Relaxed structures from a DFT study of Be on Ga's site next to Mg on Ga's site in GaN (P63mc)

They can include metastable forms and reference structures, such as a clean host or a free molecule. Learned potentials proposed many of the starting structures, and made any amorphous part.

A periodic cell (BeGa76MgN78, charge -1, net moment 1 μB), relaxed in HSE06:
156
Lattice="11.1438 -2.7574 5.1846 -1.592 -8.2721 10.3692 6.3679 -5.5148 -10.3692" pbc="T T T"
N 7.961 -6.437 -8.412
Ga 6.371 -7.351 -7.779
N 6.371 -7.357 -5.82
N 9.561 -7.35 -5.825
N 12.761 -7.345 -5.819
N 4.779 -4.591 -5.842
Ga 6.366 -9.192 -5.172
Ga 4.779 -6.426 -5.197
Ga 7.964 -6.427 -5.196
Ga 11.158 -6.434 -5.185
N 6.359 -9.198 -3.207
N 9.555 -9.189 -3.24
N 12.737 -9.19 -3.231
N 15.924 -9.19 -3.231
N 4.768 -6.428 -3.244
N 7.962 -6.433 -3.242
N 11.146 -6.434 -3.229
N 3.181 -3.672 -3.234
N 6.366 -3.68 -3.229
Ga 4.767 -10.144 -2.611
Ga 7.974 -10.125 -2.58
Ga 11.144 -10.108 -2.59
Ga 14.333 -10.103 -2.597
Ga 9.549 -7.355 -2.593
Ga 12.743 -7.351 -2.595
Ga 6.363 -7.339 -2.583
Ga 15.956 -7.332 -2.634
Ga 4.771 -4.593 -2.591
Ga 7.959 -4.599 -2.59
N 4.606 -10.346 -0.659
N 8.025 -10.163 -0.669
N 6.348 -7.295 -0.665
N 6.273 -12.817 -0.591
N 11.161 -10.111 -0.638
N 14.332 -10.11 -0.642
N 3.19 -7.369 -0.637
N 9.548 -7.356 -0.639
N 12.736 -7.351 -0.638
N 4.76 -4.576 -0.637
N 7.966 -4.588 -0.635
N 11.143 -4.593 -0.634
N 3.169 -1.822 -0.634
Be 4.801 -12.018 0.046
Ga 7.918 -11.955 -0.007
Ga 11.129 -11.952 -0.007
Ga 14.325 -11.948 -0.006
Mg 6.389 -9.213 0
Ga 9.545 -9.21 -0.009
Ga 12.741 -9.191 0
Ga 4.783 -6.425 -0.004
Ga 7.94 -6.439 -0.007
Ga 11.137 -6.436 -0.002
Ga 14.333 -6.433 -0.008
Ga 3.173 -3.66 0.002
Ga 6.366 -3.678 -0.002
Ga 1.572 -0.87 -0.001
N 4.779 -11.956 1.845
N 9.558 -14.71 1.956
N 7.961 -11.952 1.956
N 14.327 -11.952 1.951
N 11.141 -11.949 1.951
N 3.178 -9.191 1.96
N 6.354 -9.197 2.022
N 9.55 -9.192 1.954
N 12.737 -9.193 1.956
N 1.593 -6.434 1.953
N 4.772 -6.428 1.956
N 7.955 -6.431 1.956
N 11.141 -6.433 1.954
N 3.181 -3.674 1.958
N 6.369 -3.675 1.955
N 9.554 -3.665 1.964
Ga 6.339 -12.849 2.55
Ga 9.543 -12.867 2.586
Ga 12.731 -12.868 2.587
Ga 4.782 -10.151 2.561
Ga 7.943 -10.11 2.589
Ga 11.138 -10.11 2.588
Ga 14.332 -10.113 2.59
Ga 3.189 -7.354 2.594
Ga 6.361 -7.369 2.593
Ga 9.545 -7.355 2.586
Ga 12.735 -7.352 2.589
Ga 1.591 -4.596 2.595
Ga 4.777 -4.594 2.591
Ga 7.964 -4.593 2.593
Ga 11.143 -4.593 2.596
Ga 3.183 -1.832 2.589
Ga 6.377 -1.837 2.595
N 6.362 -12.865 4.528
N 9.55 -12.87 4.544
N 12.721 -12.867 4.541
N 1.586 -10.106 4.549
N 4.766 -10.12 4.542
N 11.144 -10.109 4.546
N 3.184 -7.351 4.549
N 12.735 -7.355 4.545
N 9.551 -7.35 4.545
N 4.782 -4.589 4.547
N 7.98 -4.572 4.55
N 11.146 -4.596 4.547
N 14.424 -15.557 4.581
N 7.965 -10.113 4.555
N 6.37 -7.337 4.558
N 1.591 -4.597 4.553
Ga 12.79 -14.707 5.184
Ga 4.775 -11.95 5.181
Ga 7.952 -11.952 5.174
Ga 14.304 -11.964 5.202
Ga 11.133 -11.947 5.184
Ga 3.186 -9.195 5.181
Ga 6.361 -9.191 5.162
Ga 9.549 -9.189 5.182
Ga 12.74 -9.195 5.182
Ga 1.587 -6.44 5.193
Ga 4.776 -6.429 5.188
Ga 7.965 -6.419 5.184
Ga 11.143 -6.429 5.183
Ga 3.187 -3.673 5.182
Ga 6.378 -3.669 5.183
Ga 9.584 -3.63 5.184
N 12.737 -14.703 7.14
N 7.957 -11.952 7.134
N 11.139 -11.949 7.137
N 3.182 -9.194 7.138
N 6.363 -9.191 7.129
N 9.551 -9.19 7.138
N 1.577 -6.448 7.139
N 4.768 -6.433 7.144
N 7.959 -6.431 7.14
N 11.144 -6.436 7.139
Ga 9.548 -12.867 7.779
Ga 12.733 -12.869 7.779
Ga 1.585 -10.103 7.781
Ga 4.775 -10.111 7.774
Ga 7.954 -10.111 7.765
Ga 11.144 -10.111 7.771
Ga 3.172 -7.355 7.784
Ga 6.364 -7.354 7.772
Ga 9.551 -7.35 7.775
Ga -0.025 -7.339 7.834
N 4.778 -10.111 9.732
N 7.958 -10.11 9.72
N 11.145 -10.112 9.72
N 3.174 -7.368 9.735
N 6.365 -7.355 9.73
N 9.552 -7.351 9.729
Ga 7.959 -11.942 10.377
Ga 11.141 -11.943 10.38
Ga 3.181 -9.195 10.369
Ga 6.371 -9.194 10.373
Ga 9.552 -9.197 10.354
N 11.138 -11.937 12.333
N 6.38 -9.194 12.33
N 9.552 -9.202 12.291
Ga 7.986 -10.096 13.005

A periodic cell (BeGa76MgN78, charge +1, net moment 1 μB), relaxed in HSE06:
156
Lattice="11.1438 -2.7574 5.1846 -1.592 -8.2721 10.3692 6.3679 -5.5148 -10.3692" pbc="T T T"
N 7.974 -6.443 -8.399
Ga 6.412 -7.37 -7.739
N 4.782 -4.6 -5.861
N 6.382 -7.364 -5.801
N 9.576 -7.353 -5.817
N 12.806 -7.335 -5.817
Ga 6.373 -9.201 -5.16
Ga 9.56 -9.191 -5.181
Ga 4.785 -6.428 -5.189
Ga 7.978 -6.432 -5.176
Ga 11.158 -6.424 -5.177
N 6.347 -9.214 -3.171
N 9.555 -9.19 -3.236
N 12.742 -9.184 -3.224
N 15.932 -9.203 -3.217
N 4.771 -6.432 -3.242
N 7.966 -6.438 -3.23
N 11.154 -6.432 -3.224
N 3.19 -3.678 -3.236
N 6.367 -3.686 -3.226
Ga 4.751 -10.19 -2.708
Ga 7.984 -10.135 -2.579
Ga 11.14 -10.109 -2.588
Ga 14.304 -10.114 -2.563
Ga 9.555 -7.357 -2.587
Ga 6.364 -7.338 -2.579
Ga 12.741 -7.349 -2.583
Ga 15.958 -7.325 -2.635
Ga 4.775 -4.599 -2.584
Ga 7.959 -4.6 -2.581
N 4.128 -10.74 -0.803
N 8.036 -10.176 -0.668
N 6.356 -7.283 -0.664
N 6.294 -12.829 -0.587
N 11.167 -10.109 -0.64
N 14.337 -10.11 -0.63
N 3.209 -7.406 -0.641
N 9.552 -7.356 -0.633
N 12.742 -7.351 -0.634
N 4.767 -4.586 -0.632
N 7.974 -4.58 -0.621
N 11.142 -4.59 -0.615
N 3.179 -1.83 -0.631
Ga 7.962 -11.959 0.005
Ga 14.321 -11.953 -0.013
Ga 11.13 -11.946 -0.012
Ga 9.562 -9.209 -0.008
Ga 12.741 -9.19 0.007
Mg 6.503 -9.141 0.031
Ga 4.787 -6.43 0.004
Ga 7.953 -6.426 -0.006
Ga 11.141 -6.438 0.003
Ga 14.338 -6.438 -0.005
Ga 3.19 -3.668 0.009
Ga 6.368 -3.68 0.001
Ga 1.611 -0.891 0.023
Be 5.024 -12.103 0.189
N 4.815 -11.978 1.836
N 11.122 -11.934 1.94
N 1.603 -6.439 1.944
N 9.569 -14.71 1.963
N 7.963 -11.954 1.96
N 14.319 -11.962 1.953
N 3.176 -9.206 1.952
N 6.351 -9.204 2.017
N 9.542 -9.186 1.953
N 12.74 -9.198 1.961
N 4.775 -6.431 1.958
N 7.959 -6.424 1.96
N 11.145 -6.43 1.962
N 3.188 -3.679 1.963
N 6.375 -3.671 1.962
N 9.563 -3.629 2.011
Ga 6.376 -12.868 2.591
Ga 9.544 -12.866 2.592
Ga 12.696 -12.838 2.582
Ga 4.783 -10.144 2.566
Ga 7.948 -10.112 2.599
Ga 11.131 -10.099 2.589
Ga 14.338 -10.118 2.584
Ga 3.194 -7.356 2.594
Ga 6.36 -7.368 2.591
Ga 9.547 -7.352 2.585
Ga 12.745 -7.356 2.582
Ga 1.604 -4.606 2.602
Ga 4.783 -4.597 2.596
Ga 7.963 -4.588 2.578
Ga 11.158 -4.593 2.582
Ga 3.205 -1.842 2.601
Ga 6.387 -1.835 2.59
N 14.58 -14.696 4.383
N 6.354 -12.873 4.543
N 9.514 -12.868 4.546
N 12.591 -12.776 4.533
N 4.76 -10.134 4.532
N 11.125 -10.074 4.546
N 3.191 -7.357 4.545
N 12.761 -7.371 4.539
N 9.549 -7.335 4.549
N 7.96 -4.587 4.547
N 11.174 -4.608 4.548
N 1.589 -10.111 4.554
N 7.958 -10.112 4.559
N 6.355 -7.353 4.552
N 1.595 -4.6 4.56
N 4.794 -4.584 4.551
Ga 12.703 -14.559 5.213
Ga 4.769 -11.958 5.19
Ga 7.933 -11.95 5.189
Ga 14.183 -11.968 5.216
Ga 11.046 -11.894 5.197
Ga 3.188 -9.198 5.184
Ga 6.35 -9.206 5.165
Ga 9.534 -9.177 5.189
Ga 12.747 -9.209 5.178
Ga 7.932 -6.476 5.189
Ga 11.18 -6.492 5.187
Ga 1.597 -6.446 5.191
Ga 4.771 -6.428 5.19
Ga 6.369 -3.655 5.202
Ga 9.573 -4.043 5.314
N 12.749 -14.698 7.133
N 7.954 -11.953 7.143
N 11.127 -11.948 7.146
N 3.188 -9.199 7.137
N 6.361 -9.193 7.128
N 9.55 -9.185 7.144
N 1.592 -6.454 7.141
N 4.773 -6.431 7.142
N 7.96 -6.426 7.139
N 11.154 -6.436 7.137
Ga 9.541 -12.866 7.794
Ga 12.719 -12.857 7.799
Ga 1.6 -10.113 7.78
Ga 4.776 -10.118 7.776
Ga 7.95 -10.113 7.762
Ga 11.152 -10.109 7.763
Ga 0.005 -7.35 7.815
Ga 3.185 -7.363 7.781
Ga 6.359 -7.359 7.771
Ga 9.555 -7.347 7.774
N 4.782 -10.116 9.733
N 7.959 -10.106 9.721
N 11.168 -10.123 9.704
N 3.183 -7.377 9.732
N 6.364 -7.351 9.726
N 9.558 -7.342 9.726
Ga 9.58 -9.203 10.286
Ga 7.964 -11.932 10.378
Ga 11.148 -11.944 10.382
Ga 3.193 -9.2 10.374
Ga 6.367 -9.186 10.353
N 9.613 -9.22 12.209
N 11.151 -11.944 12.342
N 6.381 -9.171 12.326
Ga 8.026 -10.028 12.862

A periodic cell (BeGa76MgN78), relaxed in HSE06:
156
Lattice="11.1438 -2.7574 5.1846 -1.592 -8.2721 10.3692 6.3679 -5.5148 -10.3692" pbc="T T T"
N 7.972 -6.445 -8.403
Ga 6.407 -7.367 -7.745
N 4.777 -4.598 -5.858
N 6.378 -7.366 -5.804
N 9.578 -7.351 -5.82
N 12.815 -7.329 -5.823
Ga 6.36 -9.205 -5.153
Ga 4.781 -6.427 -5.193
Ga 7.975 -6.432 -5.179
Ga 11.17 -6.423 -5.185
N 6.33 -9.22 -3.173
N 9.548 -9.19 -3.241
N 12.737 -9.182 -3.232
N 15.93 -9.199 -3.22
N 4.768 -6.432 -3.245
N 7.959 -6.441 -3.23
N 11.15 -6.43 -3.229
N 3.186 -3.675 -3.24
N 6.365 -3.686 -3.229
Ga 4.719 -10.193 -2.641
Ga 7.969 -10.134 -2.579
Ga 11.136 -10.106 -2.594
Ga 14.305 -10.109 -2.574
Ga 6.357 -7.35 -2.577
Ga 9.552 -7.356 -2.592
Ga 12.747 -7.342 -2.597
Ga 15.964 -7.316 -2.641
Ga 4.772 -4.599 -2.59
Ga 7.956 -4.602 -2.582
N 4.277 -10.678 -0.745
N 8.022 -10.173 -0.669
N 6.344 -7.323 -0.658
N 6.305 -12.834 -0.589
N 11.158 -10.105 -0.645
N 14.332 -10.107 -0.64
N 3.204 -7.409 -0.648
N 9.548 -7.356 -0.638
N 12.737 -7.346 -0.642
N 4.765 -4.592 -0.637
N 7.97 -4.59 -0.621
N 11.135 -4.586 -0.619
N 3.177 -1.834 -0.635
Ga 7.947 -11.963 -0.005
Ga 14.319 -11.951 -0.016
Ga 11.127 -11.945 -0.018
Mg 6.386 -9.243 -0.005
Ga 9.54 -9.21 -0.013
Ga 12.735 -9.187 -0.002
Ga 4.782 -6.442 -0.005
Ga 7.936 -6.448 -0.01
Ga 11.135 -6.434 -0.003
Ga 14.334 -6.434 -0.012
Ga 3.187 -3.67 0.004
Ga 6.366 -3.682 -0.004
Ga 1.606 -0.876 0.014
Be 4.937 -12.044 0.129
N 4.811 -11.973 1.862
N 14.31 -11.955 1.934
N 11.12 -11.932 1.933
N 3.177 -9.205 1.937
N 9.54 -9.183 1.949
N 1.598 -6.438 1.94
N 9.565 -14.709 1.957
N 7.962 -11.953 1.956
N 6.346 -9.204 2.008
N 12.735 -9.192 1.953
N 4.772 -6.43 1.952
N 7.955 -6.42 1.957
N 11.14 -6.423 1.957
N 3.185 -3.679 1.959
N 6.371 -3.669 1.957
N 9.557 -3.61 2.014
Ga 6.364 -12.861 2.578
Ga 9.542 -12.863 2.585
Ga 12.699 -12.84 2.576
Ga 4.78 -10.153 2.56
Ga 7.939 -10.11 2.585
Ga 11.127 -10.099 2.582
Ga 14.331 -10.121 2.578
Ga 3.191 -7.364 2.58
Ga 6.358 -7.374 2.577
Ga 12.74 -7.352 2.578
Ga 9.543 -7.35 2.579
Ga 1.599 -4.605 2.598
Ga 4.781 -4.597 2.589
Ga 7.965 -4.58 2.573
Ga 11.15 -4.581 2.578
Ga 3.2 -1.839 2.596
Ga 6.39 -1.828 2.584
N 14.614 -14.821 4.44
N 6.355 -12.874 4.541
N 9.519 -12.866 4.541
N 12.605 -12.781 4.522
N 1.585 -10.108 4.544
N 4.758 -10.128 4.535
N 11.124 -10.077 4.54
N 3.187 -7.354 4.537
N 12.755 -7.372 4.536
N 6.358 -7.346 4.544
N 9.548 -7.334 4.543
N 4.793 -4.581 4.546
N 7.969 -4.573 4.543
N 11.172 -4.607 4.543
N 7.956 -10.111 4.552
N 1.589 -4.596 4.556
Ga 12.771 -14.574 5.176
Ga 4.769 -11.957 5.182
Ga 7.935 -11.951 5.181
Ga 14.23 -12.008 5.177
Ga 11.064 -11.904 5.189
Ga 3.184 -9.195 5.177
Ga 6.349 -9.201 5.158
Ga 9.534 -9.179 5.18
Ga 12.748 -9.217 5.171
Ga 7.936 -6.462 5.181
Ga 11.175 -6.483 5.181
Ga 1.592 -6.444 5.187
Ga 4.77 -6.426 5.181
Ga 3.188 -3.674 5.184
Ga 6.372 -3.647 5.192
Ga 9.584 -3.982 5.298
N 12.75 -14.698 7.119
N 7.95 -11.953 7.138
N 11.125 -11.946 7.14
N 3.183 -9.196 7.132
N 6.359 -9.19 7.121
N 9.547 -9.184 7.135
N 1.588 -6.452 7.133
N 4.769 -6.429 7.133
N 7.957 -6.424 7.13
N 11.15 -6.436 7.132
Ga 9.539 -12.863 7.789
Ga 12.725 -12.859 7.78
Ga 1.593 -10.109 7.777
Ga 4.773 -10.116 7.769
Ga 7.948 -10.112 7.758
Ga 11.147 -10.109 7.76
Ga 3.178 -7.359 7.777
Ga 6.356 -7.355 7.763
Ga -0.009 -7.342 7.823
Ga 9.551 -7.346 7.768
N 4.779 -10.118 9.725
N 7.955 -10.105 9.711
N 11.159 -10.118 9.7
N 3.184 -7.376 9.726
N 6.361 -7.349 9.715
N 9.551 -7.343 9.715
Ga 9.568 -9.199 10.302
Ga 7.956 -11.925 10.387
Ga 11.144 -11.941 10.376
Ga 3.19 -9.199 10.367
Ga 6.365 -9.185 10.353
N 9.601 -9.211 12.214
N 11.147 -11.94 12.334
N 6.373 -9.168 12.309
Ga 8.018 -9.995 12.936

A periodic cell (BeGa76MgN78, charge -1, net moment 1 μB), relaxed in HSE06:
156
Lattice="11.1438 -2.7574 5.1846 -1.592 -8.2721 10.3692 6.3679 -5.5148 -10.3692" pbc="T T T"
N 7.962 -6.438 -8.413
Ga 6.372 -7.352 -7.78
N 6.372 -7.358 -5.821
N 9.562 -7.351 -5.825
N 12.762 -7.346 -5.819
N 4.78 -4.592 -5.843
Ga 6.367 -9.194 -5.173
Ga 4.78 -6.427 -5.197
Ga 7.965 -6.428 -5.196
Ga 11.159 -6.435 -5.186
N 6.36 -9.2 -3.207
N 9.556 -9.191 -3.241
N 12.738 -9.191 -3.232
N 15.924 -9.192 -3.231
N 4.769 -6.429 -3.244
N 7.963 -6.435 -3.243
N 11.147 -6.435 -3.23
N 3.182 -3.673 -3.235
N 6.367 -3.681 -3.23
Ga 4.768 -10.145 -2.612
Ga 7.975 -10.127 -2.581
Ga 11.145 -10.109 -2.591
Ga 14.334 -10.104 -2.598
Ga 9.55 -7.356 -2.594
Ga 12.744 -7.352 -2.595
Ga 6.364 -7.34 -2.583
Ga 15.957 -7.333 -2.634
Ga 4.772 -4.594 -2.591
Ga 7.96 -4.6 -2.59
N 4.606 -10.347 -0.659
N 8.026 -10.164 -0.67
N 6.349 -7.297 -0.665
N 6.274 -12.819 -0.592
N 11.162 -10.112 -0.638
N 14.333 -10.111 -0.642
N 3.191 -7.37 -0.637
N 9.549 -7.357 -0.639
N 12.737 -7.353 -0.638
N 4.761 -4.578 -0.637
N 7.967 -4.589 -0.636
N 11.144 -4.594 -0.635
N 3.169 -1.823 -0.635
Be 4.802 -12.02 0.046
Ga 7.919 -11.957 -0.008
Ga 11.13 -11.953 -0.007
Ga 14.326 -11.949 -0.007
Mg 6.39 -9.214 0
Ga 9.546 -9.211 -0.009
Ga 12.742 -9.192 -0.001
Ga 4.784 -6.426 -0.004
Ga 7.941 -6.441 -0.007
Ga 11.138 -6.438 -0.002
Ga 14.334 -6.435 -0.009
Ga 3.173 -3.661 0.001
Ga 6.367 -3.679 -0.003
Ga 1.573 -0.871 -0.002
N 4.78 -11.958 1.845
N 14.328 -11.953 1.95
N 9.559 -14.711 1.956
N 7.962 -11.953 1.956
N 11.142 -11.951 1.951
N 3.179 -9.192 1.959
N 6.355 -9.199 2.021
N 9.551 -9.194 1.953
N 12.738 -9.194 1.956
N 1.594 -6.435 1.952
N 4.773 -6.43 1.955
N 7.956 -6.432 1.955
N 11.142 -6.435 1.953
N 3.182 -3.676 1.957
N 6.37 -3.676 1.954
N 9.555 -3.666 1.963
Ga 6.34 -12.851 2.549
Ga 9.544 -12.868 2.585
Ga 12.732 -12.869 2.586
Ga 4.783 -10.152 2.56
Ga 7.944 -10.112 2.588
Ga 11.139 -10.111 2.588
Ga 14.333 -10.114 2.59
Ga 3.19 -7.356 2.593
Ga 6.362 -7.371 2.592
Ga 9.546 -7.356 2.586
Ga 12.736 -7.353 2.589
Ga 1.592 -4.597 2.595
Ga 4.778 -4.595 2.59
Ga 7.965 -4.594 2.593
Ga 11.144 -4.594 2.595
Ga 3.184 -1.833 2.589
Ga 6.378 -1.838 2.595
N 6.363 -12.866 4.528
N 9.551 -12.871 4.544
N 12.722 -12.868 4.541
N 1.587 -10.107 4.548
N 4.767 -10.121 4.541
N 11.145 -10.11 4.546
N 3.185 -7.352 4.549
N 9.552 -7.351 4.545
N 12.736 -7.356 4.545
N 4.783 -4.591 4.546
N 7.981 -4.573 4.549
N 11.147 -4.598 4.546
N 14.425 -15.559 4.58
N 7.966 -10.114 4.554
N 6.371 -7.339 4.558
N 1.592 -4.598 4.552
Ga 12.791 -14.708 5.183
Ga 4.775 -11.951 5.18
Ga 7.953 -11.953 5.174
Ga 14.305 -11.965 5.202
Ga 11.134 -11.949 5.183
Ga 3.187 -9.196 5.181
Ga 6.362 -9.193 5.162
Ga 9.55 -9.19 5.181
Ga 12.741 -9.196 5.182
Ga 1.588 -6.441 5.192
Ga 4.777 -6.431 5.188
Ga 7.966 -6.42 5.183
Ga 11.144 -6.43 5.182
Ga 3.188 -3.674 5.181
Ga 6.379 -3.671 5.183
Ga 9.585 -3.632 5.183
N 12.738 -14.704 7.139
N 7.958 -11.953 7.133
N 11.14 -11.95 7.136
N 3.183 -9.195 7.138
N 6.364 -9.192 7.128
N 9.552 -9.191 7.138
N 1.578 -6.449 7.139
N 4.769 -6.434 7.143
N 7.96 -6.432 7.14
N 11.145 -6.437 7.138
Ga 9.549 -12.869 7.778
Ga 12.734 -12.87 7.779
Ga 1.586 -10.104 7.78
Ga 4.776 -10.112 7.774
Ga 7.955 -10.113 7.765
Ga 11.145 -10.112 7.771
Ga 3.173 -7.356 7.783
Ga 6.365 -7.355 7.771
Ga 9.552 -7.351 7.774
Ga -0.024 -7.341 7.834
N 4.779 -10.113 9.731
N 7.959 -10.111 9.719
N 11.146 -10.114 9.72
N 3.175 -7.369 9.734
N 6.366 -7.356 9.73
N 9.553 -7.353 9.729
Ga 7.96 -11.943 10.376
Ga 11.142 -11.944 10.379
Ga 3.182 -9.196 10.369
Ga 6.372 -9.195 10.373
Ga 9.553 -9.198 10.354
N 11.139 -11.939 12.333
N 6.381 -9.195 12.329
N 9.553 -9.203 12.29
Ga 7.987 -10.097 13.004

A periodic cell (BeGa76MgN78, charge -2), relaxed in HSE06:
156
Lattice="11.1438 -2.7574 5.1846 -1.592 -8.2721 10.3692 6.3679 -5.5148 -10.3692" pbc="T T T"
N 7.959 -6.435 -8.417
Ga 6.371 -7.351 -7.781
N 6.373 -7.36 -5.823
N 9.559 -7.35 -5.828
N 12.754 -7.35 -5.819
N 4.779 -4.594 -5.843
Ga 6.363 -9.195 -5.159
Ga 4.782 -6.429 -5.195
Ga 7.962 -6.427 -5.197
Ga 11.158 -6.435 -5.189
N 6.358 -9.201 -3.212
N 9.558 -9.189 -3.242
N 12.738 -9.193 -3.231
N 15.922 -9.196 -3.229
N 4.772 -6.431 -3.243
N 7.964 -6.433 -3.244
N 11.147 -6.435 -3.231
N 3.184 -3.673 -3.235
N 6.367 -3.681 -3.231
Ga 7.966 -10.118 -2.573
Ga 11.143 -10.108 -2.589
Ga 14.336 -10.106 -2.595
Ga 6.366 -7.352 -2.575
Ga 9.55 -7.355 -2.594
Ga 12.746 -7.351 -2.598
Ga 15.958 -7.331 -2.642
Ga 4.774 -4.599 -2.591
Ga 7.959 -4.601 -2.59
Ga 4.764 -10.154 -2.516
N 8.042 -10.153 -0.667
N 6.365 -7.285 -0.662
N 6.274 -12.814 -0.604
N 4.694 -10.288 -0.621
N 11.169 -10.11 -0.637
N 14.336 -10.114 -0.64
N 3.192 -7.376 -0.636
N 9.556 -7.352 -0.639
N 12.739 -7.353 -0.639
N 4.761 -4.578 -0.636
N 7.971 -4.583 -0.636
N 11.145 -4.592 -0.636
N 3.166 -1.823 -0.635
Ga 11.131 -11.952 -0.006
Ga 14.331 -11.953 0.008
Be 4.749 -11.928 -0.018
Ga 7.907 -11.943 -0.016
Ga 3.222 -9.263 -0.016
Mg 6.333 -9.248 -0.019
Ga 9.547 -9.209 -0.009
Ga 12.747 -9.194 0.001
Ga 4.788 -6.439 -0.01
Ga 7.942 -6.44 -0.007
Ga 11.142 -6.436 -0.002
Ga 14.336 -6.434 -0.011
Ga 3.174 -3.662 -0.001
Ga 6.368 -3.681 -0.004
Ga 1.564 -0.857 -0.008
N 4.77 -11.949 1.846
N 9.558 -14.71 1.955
N 7.96 -11.95 1.953
N 11.142 -11.951 1.951
N 14.33 -11.956 1.952
N 3.177 -9.193 1.954
N 6.369 -9.189 2.035
N 9.559 -9.192 1.956
N 12.743 -9.194 1.957
N 1.594 -6.434 1.952
N 4.775 -6.429 1.955
N 7.962 -6.428 1.957
N 11.147 -6.434 1.954
N 3.182 -3.674 1.956
N 6.37 -3.676 1.954
N 9.555 -3.667 1.961
Ga 6.329 -12.84 2.536
Ga 4.788 -10.143 2.541
Ga 9.541 -12.864 2.583
Ga 12.738 -12.869 2.597
Ga 7.945 -10.105 2.585
Ga 11.144 -10.112 2.589
Ga 14.338 -10.124 2.597
Ga 3.191 -7.364 2.583
Ga 6.367 -7.371 2.59
Ga 9.549 -7.355 2.586
Ga 12.739 -7.355 2.59
Ga 1.592 -4.598 2.594
Ga 4.777 -4.597 2.588
Ga 7.968 -4.593 2.595
Ga 11.144 -4.592 2.596
Ga 3.18 -1.829 2.586
Ga 6.379 -1.836 2.596
N 6.36 -12.865 4.524
N 9.546 -12.871 4.543
N 12.711 -12.869 4.545
N 1.587 -10.107 4.546
N 4.767 -10.119 4.54
N 11.146 -10.112 4.547
N 3.184 -7.351 4.545
N 9.553 -7.353 4.546
N 12.737 -7.36 4.546
N 1.59 -4.596 4.549
N 4.78 -4.591 4.545
N 11.146 -4.602 4.546
N 14.407 -15.595 4.584
N 7.97 -10.115 4.557
N 6.37 -7.338 4.561
N 7.973 -4.586 4.55
Ga 12.798 -14.71 5.174
Ga 7.951 -11.954 5.171
Ga 11.142 -11.955 5.181
Ga 4.774 -11.949 5.174
Ga 3.189 -9.195 5.176
Ga 6.362 -9.194 5.155
Ga 9.554 -9.193 5.181
Ga 12.752 -9.208 5.179
Ga 1.589 -6.439 5.191
Ga 4.775 -6.431 5.186
Ga 7.964 -6.424 5.184
Ga 11.146 -6.431 5.181
Ga 3.185 -3.674 5.182
Ga 6.378 -3.672 5.182
Ga 9.576 -3.632 5.18
N 12.735 -14.705 7.137
N 7.957 -11.953 7.133
N 11.138 -11.949 7.138
N 3.182 -9.193 7.137
N 6.365 -9.192 7.127
N 9.553 -9.19 7.137
N 1.581 -6.445 7.135
N 4.769 -6.434 7.143
N 7.96 -6.434 7.141
N 11.145 -6.437 7.137
Ga 9.55 -12.868 7.777
Ga 12.741 -12.868 7.769
Ga 1.585 -10.103 7.78
Ga 4.775 -10.111 7.772
Ga 7.956 -10.111 7.765
Ga 11.147 -10.112 7.771
Ga 3.17 -7.352 7.785
Ga 6.365 -7.355 7.774
Ga 9.553 -7.351 7.777
Ga -0.027 -7.334 7.831
N 4.778 -10.112 9.73
N 7.961 -10.107 9.718
N 11.145 -10.111 9.72
N 3.175 -7.367 9.735
N 6.367 -7.356 9.73
N 9.554 -7.352 9.725
Ga 7.962 -11.939 10.378
Ga 11.144 -11.942 10.378
Ga 3.179 -9.193 10.367
Ga 6.373 -9.194 10.376
Ga 9.553 -9.191 10.367
N 11.141 -11.939 12.33
N 6.38 -9.196 12.329
N 9.551 -9.201 12.292
Ga 7.99 -10.095 13.018
